Calculated properties

MnRuCoSn (space group F-43m) by DFT-PBEsol -> formation energy -0.04 eV/atom
tetragonal AgCu2MnSe4 (space group I-42m), point defect S_Se, 6.25% S by PBEsol+DMFT -> largest lasting moment of a d shell in the paramagnet 2.774 μB, largest instantaneous moment of a d shell 3.171 μB
rhombohedral Bi8Te3 (space group R-3m) by r2SCAN+rVV10 -> bulk modulus 36 GPa
tetragonal LaTiGe (space group P4/nmm), (100) slab, 10.3 Å film by DFT-HSE06 -> calculated band gap 0.00 eV
CdI2-type HfS2, point defect Mg_Hf, 1 in 9 by PET-OMat-S (machine-learned potential) (remark: doubtful: it includes the strain energy of another functional's geometry) -> substitution energy 3.99 eV
cubic TaW2Mo (space group F-43m), (110) slab, 4.5 Å film by rev-vdW-DF2 (remark: doubtful) -> density of states within about 0.2 eV of the Fermi level 0.872 states/eV per atom
rhombohedral SrSnS3 (space group R-3), point defect Sb_Sn, 1 in 6 by RS-DDH (remark: doubtful: the run may have ended in a false, metastable or unconverged electronic or spin state) -> calculated widest gap near the Fermi level 1.072 eV, calculated gap between filled and empty levels 0.000 eV, net spin moment of the cell 0.500 μB, largest spin moment on one atom 0.098 μB
hexagonal Mg4IrPtAl2 (space group P-6m2) by PET-OMat-S (machine-learned potential) -> formation energy -0.62 eV/atom